tetragonal CsKF2 in P4/mmm, No. 123 / DFT-PBE (remark: doubtful) / hole eff. mass (directional harmonic avg.) 1.742 m_0
monoclinic Pb7S6Se in C2/m, No. 12, +2% uniaxial strain along [001] / DFT-r2SCAN / hole eff. mass (directional harmonic avg.) 0.151 m_0 / E(ε) − E(0) 1.839 meV per atom / applied uniaxial stress (σ > 0 for tension) 1.111 GPa
rutile TiO2, +1.8% shear strain between [110] and [001] / DFT-PBEsol / hole eff. mass (directional harmonic avg.) 2.990 m_0 / E(ε) − E(0) 1.106 meV per atom / shear stress τ 2.139 GPa; vs lab value: unstrained TiO2 (anatase, I41/amd): hole mass = 0.8 m_e (298 K)
Sc2InY2N5 in R-3m / DFT-PBEsol / hole eff. mass (directional harmonic avg.) 0.412 m_0
BeCdHgSe3 in P3m1 / DFT (LDA) (remark: doubtful: the gap is so narrow that the bands may be inverted) / hole eff. mass (directional harmonic avg.) 0.079 m_0
rhombohedral Sn4S7Se in R3m, No. 160 / DFT-PBE (remark: doubtful) / hole eff. mass (directional harmonic avg.) 1.014 m_0
monoclinic Mo4S4Se3Te in Pm, No. 6 / GFN1-xTB (tight binding) (remark: doubtful: it relaxed to a cell whose proportions differ from the given one's by over 8%) / hole eff. mass (directional harmonic avg.) 1.219 m_0
Ga7P4As3 in R3 / DFT-PBEsol / hole eff. mass (directional harmonic avg.) 0.156 m_0 / G_VRH 48.76 GPa / E_VRH 121.1 GPa / stiffness matrix element C11 151.4 GPa / stiffness matrix element C12 46.11 GPa
SnSi3 in Pmn21 / DFT-PBE (remark: doubtful: the gap is so narrow that the bands may be inverted) / hole eff. mass (directional harmonic avg.) 0.184 m_0
InGa3N4 in P3m1, -2% uniaxial strain along [0001] / PBE+D3(BJ) / hole eff. mass (directional harmonic avg.) 0.438 m_0
orthorhombic Ba2ZrGeO6 in Amm2, No. 38, on the lattice of Pb2ZrGeO6 / r²SCAN+rVV10 / hole eff. mass (directional harmonic avg.) 1.769 m_0 / G_VRH 82.92 GPa / E_VRH 208.2 GPa / Poisson's ratio (Voigt–Reuss–Hill average) 0.256 / polycrystalline longitudinal sound velocity 6.202 km s⁻¹
monoclinic CdSnSi2O6 in C2/c, No. 15, -1.2% biaxial strain in the (001) plane / DFT-PBEsol / hole eff. mass (directional harmonic avg.) 1.226 m_0 / E(ε) − E(0) 2.350 meV per atom / mean in-plane stress (negative in compression) -2.202 GPa
trigonal MgCd3Zn2Te6 in P3m1, No. 156 / PBEsol+D3 / hole eff. mass (directional harmonic avg.) 0.266 m_0
Zn6STe5 in P-4m2 / DFT (LDA) / hole eff. mass (directional harmonic avg.) 0.189 m_0
cubic LaPbAlHfO6 in F-43m, No. 216 / DFT-r2SCAN / hole eff. mass (directional harmonic avg.) 0.894 m_0
trigonal CdH2O2 in P-3m1, No. 164, +3% uniaxial strain along [11-20] / r²SCAN+rVV10 / hole eff. mass (directional harmonic avg.) 1.144 m_0 / E(ε) − E(0) 2.189 meV per atom / applied uniaxial stress (σ > 0 for tension) 2.591 GPa
Ga5InN6 in P3m1, +1% biaxial strain in the (0001) plane / r²SCAN+rVV10 / hole eff. mass (directional harmonic avg.) 0.595 m_0 / E(ε) − E(0) 2.912 meV per atom / mean in-plane stress (negative in compression) 3.839 GPa
monoclinic Zn6GaAl3O12 in Cm, No. 8, -2% uniaxial strain along [001] / DFT-PBE / hole eff. mass (directional harmonic avg.) 1.230 m_0 / E(ε) − E(0) 1.750 meV per atom / applied uniaxial stress (σ > 0 for tension) -2.543 GPa
ScInAl2N4 in Pm / DFT-PBE (remark: doubtful) / hole eff. mass (directional harmonic avg.) 0.726 m_0
monoclinic Zr6TiGeO16 in C2, No. 5, -2.4% biaxial strain in the (001) plane / DFT-PBE / hole eff. mass (directional harmonic avg.) 1.962 m_0 / E(ε) − E(0) 8.659 meV per atom / mean in-plane stress (negative in compression) -5.242 GPa
GeSn5N8 in I-4 / DFT-PBE (remark: doubtful: the gap is so narrow that the bands may be inverted) / hole eff. mass (directional harmonic avg.) 1.706 m_0
trigonal MgCd2ZnS4 in P3m1, No. 156, -0.8% uniaxial strain along [11-20] / DFT (LDA) / hole eff. mass (directional harmonic avg.) 0.447 m_0
monoclinic AlB2N2P in Cm, No. 8, on the lattice of GaB2N2P / PW91 / hole eff. mass (directional harmonic avg.) 0.510 m_0
orthorhombic Mg3HgO4 in Cmmm, No. 65 / PBE+D3(BJ) (remark: doubtful) / hole eff. mass (directional harmonic avg.) 0.965 m_0